{"formula": "barium ruthenium oxide Ba3Ru2O10", "sg": "No. 143", "xc": "DFT (r2SCAN)", "volume [Å3/atom]": 18.3}
{"formula": "titanium indium carbide Ti4InC3", "sg": "No. 194", "xc": "DFT (r2SCAN)", "volume [Å3/atom]": 12.6}
{"formula": "MgAl2SiAs4", "sg": "No. 111", "xc": "DFT (r2SCAN)", "volume [Å3/atom]": 23.1}
{"formula": "magnesium cadmium antimonide Mg3CdSb8", "sg": "No. 21", "xc": "r²SCAN+rVV10", "volume [Å3/atom]": 30.8}
{"formula": "Pb3MgS4", "sg": "Pm-3m", "xc": "r²SCAN+rVV10", "volume [Å3/atom]": 24.5}
{"formula": "Ge2TeSe", "sg": "No. 166", "xc": "hybrid DFT (HSE06)", "volume [Å3/atom]": 24.2}
{"formula": "HfTa6Fe8Sb7", "sg": "R3", "xc": "DFT (r2SCAN)", "volume [Å3/atom]": 16.9}
{"formula": "Mn2Fe3Rh3 intermetallic", "sg": "No. 115", "xc": "DFT (r2SCAN)", "volume [Å3/atom]": 13.4}
{"formula": "double perovskite Sr2ErNbO6", "xc": "r²SCAN+rVV10", "volume [Å3/atom]": 13.8}
{"formula": "SrLaNb2O3N3", "sg": "No. 6", "xc": "hybrid DFT (HSE06)", "volume [Å3/atom]": 13.3}
{"formula": "Mg4SiAs", "sg": "No. 65", "xc": "DFT (r2SCAN)", "volume [Å3/atom]": 24.4}
{"formula": "lithium praseodymium telluride LiPrTe", "sg": "No. 139", "xc": "r²SCAN+rVV10", "volume [Å3/atom]": 25.8}